Within optB88-vdW//rev-vdW-DF2, the reaction Rh(acac)(cod)* → Rh(cyclo[CCH2CH2CHCHCH2CH2CH])(acac)* + H* on Rh(211) precovered with 7.3 CO per nm² (1.78 nm² cell, acac: acetylacetonate, cod: 1,5-cyclooctadiene) (remark: the same calculation in rev-vdW-DF2 missed its lab check on clean surfaces' barriers) is found to have an activation barrier from the adsorbed reactant of 0.93 eV, an energy of the transition state relative to the gas-phase reactant of -1.29 eV and an energy of the transition state less that on the clean surface, both relative to the gas of 1.90 eV.